Calculated properties

- TiMnCu2S4 in I-42m, tetragonal: r²SCAN electron effective mass for density of states calculations 1.0 m0, N_C (300 K) 2.6e+19 cm⁻³, energy of the next same-spin conduction band above the lowest conduction band 0.16 eV, hole effective mass m_p* 2.5 m0, density-of-states mass m_d* for holes 5.2 m0, valence band effective density of states N_v at 300 K 2.9e+20 cm⁻³
- FeP3 in Im-3, cubic: r²SCAN ΔE_f -0.3 eV/atom
- In2IrLa4 in C2/m, monoclinic: r²SCAN D(E_F) 1.02 per eV per atom
- Zr11Ni4Zn9 in Cmmm: r²SCAN ρ × λ (worst axis) 57.0 ×10⁻¹⁶ Ω m², spin polarization of the current 8 %
- AcHTe in P-6m2, hexagonal: r²SCAN+rVV10 ΔE_hull 0.0 meV/atom, energy of cohesion 4.40 eV/atom, D_calc 7.76 g/cm3, formation energy per atom including spin-orbit coupling -1.501 eV/atom
- CrMn3Se6 in R-3, rhombohedral: r²SCAN electric field gradient (EFG) V_zz at chromium nuclei -0.88 ×10²¹ V/m², asymmetry parameter η of the Cr EFG tensor 0.00, magnitude of the Cr quadrupole coupling constant 3.20 MHz, highest Cr NQR frequency 1.60 MHz, electric field gradient (EFG) V_zz at selenium nuclei 4.62 ×10²¹ V/m², asymmetry parameter η of the Se EFG tensor 0.99
- Zn16AgCa2 in R3m, rhombohedral: r²SCAN volume-normalized absorption cross section of a small nanosphere in water (400–700 nm) 11 μm²/μm³, volume-normalized absorption cross section of a small nanosphere in water (700–1350 nm) 3.4 μm²/μm³
- VMgBiO5 in P21/c, monoclinic: r²SCAN C46 9.7 GPa
- Cu2MgSr2 in Immm, orthorhombic: r²SCAN (remark: metallic, and in good metals electrons carry most of the heat) B/G 2.10, compressional wave velocity 3.65 km s⁻¹, v_t 1.97 km s⁻¹, v_m 2.20 km s⁻¹, θ_D 219 K, minimum lattice thermal conductivity κ_min 0.47 W/m·K
- LaCuZn3 in P63/mmc: r²SCAN distance between the nearest copper and zinc atoms 2.47 angstrom, distance between the nearest lanthanum and zinc atoms 3.11 angstrom
- V4Si2N in Pbam, orthorhombic: r²SCAN shear modulus of elasticity 134 GPa, Young's modulus 332 GPa, Poisson's ratio 0.24, D_calc 5.42 g/cm3, bulk modulus B 209 GPa, A_U 0.22
- β-bismuth(III) arsenate: r²SCAN shifted to the HSE06 gap+SOC n(E ⊥ c) at 589 nm 2.30, refractive index for 589 nm light polarised parallel to the c-axis 2.27 [measured: refractive index = 2.2 (tetrarooseveltite, scheelite type, at 589 nm, mean index), refractive index = 2.2 (β, at 589 nm, only one index listed)]
- ZnNi7Sb2As2 in I4/mmm, tetragonal: r²SCAN atomic volume 15 Å³/atom
- SnNi4Hf in F-43m, cubic: r²SCAN shear modulus of elasticity 78.3 GPa, Young's modulus 206 GPa, Poisson's ratio 0.32, D_calc 11 g/cm3, bulk modulus B 188 GPa, A_U 0.20
- CeLi2N2 in P-3m1, trigonal: r²SCAN bulk modulus B 118 GPa
- Ga2Ni4Y2Ca in C2/m, monoclinic: r²SCAN shear modulus of elasticity 34.5 GPa, Young's modulus 92.1 GPa, Poisson's ratio 0.34, D_calc 6.09 g/cm3, bulk modulus B 92.2 GPa, A_U 1.2